Computed values

Calculations on Ga3Al3Sb2PAs3 in Cm (-3% [100] uniaxial strain) with HSE06 yield a computed minimum direct energy gap of 1.678 eV, a hole eff. mass (directional harmonic avg.) of 0.194 m_0, an energy difference ΔE with respect to the unstrained lattice of 7.903 meV/atom and a stress along the uniaxial loading direction (positive for tension) of -3.377 GPa.